DFT results

According to HSEsol, W<sub>2</sub>SSe<sub>2</sub>Te [#156] (P3m1 ordering, 17% unlike pairs) (remark: doubtful: it includes the strain energy of another functional's geometry) has a relative energy vs. the P3m1 ordering with 22% heteroatomic pairs of -1.982 meV/atom.